r2SCAN predicts that a neutral vacant Fe site in AlPd$_6$Fe (space group P4/mmm) (32-atom supercell, elemental reference states) has a formation energy E$_f$ of 1.76 eV.

r2SCAN-L predicts that a neutral vacant Ag site in AgAuS$_4$ (space group P2/c) (24-atom supercell, elemental reference states) has a formation energy E$_f$ of 0.84 eV.

PET-MAD-S 1.6 (machine-learned potential) gives a neutral N interstitial in SrLaAuGe (space group F-43m) (32-atom cell, from the pure elements) a formation energy E$_f$ of -0.67 eV.

SevenNet-0 (machine-learned potential) gives a neutral vacant Ti site (site 1 of 3) in Al$_2$Ti$_5$N$_3$ (space group R-3m) (40-atom supercell, elemental reference states) a formation energy E$_f$ of 3.99 eV.